Computed values

According to PBEsol ΔSCF on r2SCAN geometries, a complex of a N substitutional on O and a Si substitutional on Zn in ZnO (charge +1, atom: O with 1 Si at 1.69 Å and 3 Zn at 2.09 to 2.14 Å, 1.7 Å from the defect) (remark: such values missed their lab check) has an O 1s core-level shift (CLS) referenced to the ideal bulk crystal of 1.41 eV.
According to HSE06 ΔSCF on r2SCAN geometries, an O atom (neighbours Ga at 1.86 Å (which has 4 O), Zn at 1.86 Å (4 O), In at 2.18 Å (6 O)) in amorphous 3:1:2 indium-gallium-zinc oxide (pristine, quenched model 6) (remark: not checked against measurements; a learned potential made the glass) has an O 1s BE shift vs. mean O BE of the defect-free film of 0.03 eV.
According to HSE06 ΔSCF on r2SCAN geometries, an O atom (neighbours Ga at 1.92 Å (which has 4 O), Zn at 1.97 Å (4 O), In at 2.13 Å (5 O), Zn at 2.25 Å (5 O); 2.48 Å from the defect) at an O vacancy (charge 0; the missing O was bonded to 3 In and 1 Ga; nearest metals Ga at 1.8 Å, In at 2.0 Å, In at 2.3 Å, In at 2.6 Å and Ga at 3.6 Å) in amorphous InGaZnO4 (remark: not checked against measurements; a learned potential made the glass; it may ionize in a larger cell) has an O 1s BE shift vs. mean O BE of the defect-free film of 0.20 eV.
At the PBEsol ΔSCF on r2SCAN geometries level, S on O's site in bixbyite In2O3 (Ia-3) (charge +2, atom: O with 1 S at 1.68 Å and 2 In at 2.27 to 2.29 Å, 1.7 Å from the defect) (remark: such values missed their lab check) shows an O 1s core-level shift (CLS) referenced to the ideal bulk crystal of 2.40 eV.
According to HSE06 ΔSCF on r2SCAN+rVV10 geometries, an O atom (in O3; bonded to O, and to Si of the surface) of reacted O3 (turned into CH3O3 (with CH3 from the slab, on Si)) on α-cristobalite SiO2(101) with OSiMe3 and OH coverages of 2.4 and 2.4 nm⁻² (coverage 0.61 × 10¹⁴ cm⁻²) (remark: not checked against measurements; one of several forms of this termination; other products may be lower; less sure, as electrons probably drifted into a level that the hole pulls down) has an O 1s core-level shift with respect to O bound to another O in gaseous O3 of -3.94 eV.
According to LAK ΔSCF on r2SCAN geometries, an O atom (of a hydroxyl; neighbours Ga at 1.97 Å (which has 4 O), Zn at 2.00 Å (4 O), Zn at 2.08 Å (4 O); H at 1.013 Å; 1.01 Å from the defect) at interstitial H (charge +1; as a hydroxyl; nearest metals Ga at 2.5 Å, Zn at 2.6 Å, Zn at 2.6 Å, Zn at 2.7 Å and Zn at 2.7 Å) in amorphous 1:3:2 indium-gallium-zinc oxide (remark: a learned potential made the glass; without the cell's charged background, about 0.2 eV higher per unit of positive charge) has an O 1s BE shift vs. mean O BE of the defect-free film of 1.74 eV.
At the PBEsol ΔSCF on r2SCAN+rVV10 geometries level, an O atom (bonded to H and C; donating an H bond to O) of intact adsorbed HCOOH on hydroxylated monoclinic HfO2(-111), with 2.3 terminal OH and 2.3 bridging OH per nm² (coverage 0.76 per nm²) (remark: not checked against measurements; at best metastable, as a reacted form is lower) shows an O 1s core-level shift with respect to the O atom bound to H and C in gaseous HCOOH of -1.86 eV.
According to HSE06 ΔSCF on r2SCAN geometries, an O atom (of a hydroxyl; neighbours Zn at 1.91 Å (which has 4 O), Zn at 2.03 Å (4 O), In at 2.28 Å (6 O); H at 1.017 Å; 1.02 Å from the defect) at interstitial H (charge -1; as a hydroxyl; nearest metals Zn at 2.4 Å, In at 2.5 Å, Zn at 2.7 Å, Zn at 2.7 Å and In at 2.9 Å) in amorphous 2:1:2 indium-gallium-zinc oxide (remark: a learned potential made the glass; metals trap two of the electrons, and in HSE06 such forms are almost never as stable as charge +1; includes a lasting rearrangement of the glass; without the cell's charged background, about 0.2 eV higher per unit of positive charge) has an O 1s BE shift vs. mean O BE of the defect-free film of 1.61 eV.
At the LAK ΔSCF on r2SCAN geometries level, an O atom (neighbours Ga at 1.80 Å (which has 4 O), In at 2.13 Å (6 O), In at 2.14 Å (6 O)) in amorphous In-Ga-Zn oxide (In:Ga:Zn = 4:1:1) (defect-free, quenched sample 4) (remark: not checked against measurements; a learned potential made the glass) shows an O 1s BE shift vs. mean O BE of the defect-free film of 0.18 eV.
According to r2SCAN ΔSCF, an O atom (bonded to 3 Hf at 2.07 to 2.23 Å and 1 La at 2.30 Å; bonded to the added La; 4.8 Å into the monoclinic HfO2(010) from the electrode's outer plane) at La on Hf's site (3.0 Å into the monoclinic HfO2(010) from the electrode's outer plane) in a stack of TiN(001)/monoclinic HfO2(010)/TiN(001) capacitor with excess oxygen (7.5 atoms/nm²) (remark: atoms' shifts narrowly missed their lab check; one small model of the interface; includes a wider rearrangement of the stack) has a ΔEB(O 1s) relative to the same atom in the defect-free system of -0.91 eV.
At the HSE06 ΔSCF on r2SCAN geometries level, an O atom (neighbours In at 2.14 Å (which has 6 O), In at 2.17 Å (6 O), In at 2.21 Å (5 O), In at 2.22 Å (5 O); 3.46 Å from the defect) at an O vacancy holding one H (charge +1; as H on metal; the missing O was bonded to 4 In; nearest metals In at 2.2 Å, In at 2.3 Å, In at 2.4 Å, In at 2.5 Å and In at 3.7 Å) in amorphous In-Ga oxide (In:Ga = 1:1) (remark: not checked against measurements; a learned potential made the glass; without the cell's charged background, about 0.2 eV higher per unit of positive charge) shows an O 1s BE shift vs. mean O BE of the defect-free film of 0.16 eV.
At the HSE06 ΔSCF on r2SCAN geometries level, an O atom (of a hydroxyl; neighbours Zn at 1.98 Å (which has 4 O), In at 2.13 Å (5 O); H at 0.970 Å; 0.97 Å from the defect) at an O vacancy holding two H (charge +2; as one H on metal and a hydroxyl; the missing O was bonded to 1 Ga and 3 Zn; nearest metals Ga at 1.8 Å, Zn at 2.1 Å, Zn at 2.3 Å, Zn at 2.8 Å and Zn at 3.3 Å) in amorphous 1:3:6 indium-gallium-zinc oxide (remark: a learned potential made the glass; the structure isn't a minimum in HSE06; without the cell's charged background, about 0.2 eV higher per unit of positive charge) shows an O 1s BE shift vs. mean O BE of the defect-free film of 1.18 eV.
According to r2SCAN ΔSCF, an O atom (neighbours Ga at 1.89 Å (which has 5 O), In at 2.11 Å (6 O), In at 2.14 Å (5 O); 2.81 Å from the defect) at an O vacancy holding one H (charge -1; as H on metal; the missing O was bonded to 1 In and 2 Ga; nearest metals Ga at 1.9 Å, In at 2.0 Å, Ga at 2.4 Å, Ga at 3.4 Å and Ga at 3.6 Å) in amorphous In-Ga oxide (In:Ga = 1:5) (remark: not checked against measurements; a learned potential made the glass; metals trap two of the electrons, and in HSE06 such forms are almost never as stable as charge +1; without the cell's charged background, about 0.2 eV higher per unit of positive charge) has an O 1s BE shift vs. mean O BE of the defect-free film of -0.80 eV.
According to PBEsol ΔSCF on r2SCAN geometries, a complex of a Cl substitutional on O and a Cl substitutional on O in sapphire (Al2O3) (charge 0, atom: O with 3 Al at 1.78 to 1.91 Å, 2.2 Å from the defect) (remark: such values missed their lab check) has an O 1s core-level shift (CLS) referenced to the ideal bulk crystal of -0.90 eV.
At the HSE06 ΔSCF on r2SCAN geometries level, an O atom (neighbours Ga at 1.83 Å (which has 4 O), Zn at 2.00 Å (4 O), Zn at 2.04 Å (4 O), In at 2.22 Å (5 O)) in amorphous 2:1:1 indium-gallium-zinc oxide (pristine, quenched model 7) (remark: not checked against measurements; a learned potential made the glass) shows an O 1s BE shift vs. mean O BE of the defect-free film of 0.22 eV.
According to HSE06 ΔSCF on r2SCAN geometries, a native O interstitial in ordered Hf0.5Zr0.5O2 (#7) (polar orthorhombic phase, Hf and Zr in alternate (001) planes, charge -2, atom: O with 3 Zr at 2.09 to 2.85 Å, 1 Hf at 2.10 Å and 6 O at 2.30 to 2.70 Å, part of the defect) (remark: such values missed their lab check) has an O 1s core-level shift with respect to the site-averaged pristine bulk value of -1.17 eV.